Calculated properties

We ran Boltzmann equation in r2SCAN on IrK3LiO4 [C2/c, No. 15] (remark: without scattering by spins) and found that its ratio of maximum to minimum directional lattice thermal conductivity at room temperature from the Boltzmann transport equation with the r2SCAN functional is 2.09, its smallest eigenvalue of the κ_L tensor at room temperature (r2SCAN-BTE) is 1.05 W m-1 K-1 and its κ_l,avg at room temperature (r²SCAN) is 1.56 W m-1 K-1.

We ran Boltzmann equation in r2SCAN on BeZnSn2As4 [I-4] and found that its ratio of maximum to minimum directional lattice thermal conductivity at room temperature from the Boltzmann transport equation with the r2SCAN functional is 1.16, its smallest eigenvalue of the κ_L tensor at room temperature (r2SCAN-BTE) is 16.63 W m-1 K-1, its mean fractional phonon linewidth ⟨Γ/ω⟩ at room temperature from r²SCAN is 0.4 % and its average lattice thermal conductivity at room temperature from the Boltzmann transport equation with r2SCAN is 18.39 W m-1 K-1.

When Mg3Se4Zn [P-43m, No. 215] is calculated with Boltzmann equation in r2SCAN+rVV10, the ratio of maximum to minimum directional lattice thermal conductivity at room temperature from the Boltzmann transport equation with the r2SCAN functional is 1.00, the smallest eigenvalue of the κ_L tensor at room temperature (r2SCAN-BTE) is 15.57 W m-1 K-1, the mean relative phonon linewidth at room temperature (dispersion-corrected r2SCAN) is 0.7 % and the average lattice thermal conductivity at room temperature from the Boltzmann transport equation with r2SCAN is 15.57 W m-1 K-1.

We ran Boltzmann equation in r2SCAN on AlTeY2 [Cmcm, No. 63] (remark: without scattering by electrons; metallic, and in good metals electrons carry most of the heat; the lattice part leaves out scattering by electrons, so may be too high) and found that its ratio of maximum to minimum directional lattice thermal conductivity at room temperature from the Boltzmann transport equation with the r2SCAN functional is 2.61, its smallest eigenvalue of the κ_L tensor at room temperature (r2SCAN-BTE) is 4.07 W m-1 K-1 and its κ_l,avg at room temperature (r²SCAN) is 8.42 W m-1 K-1.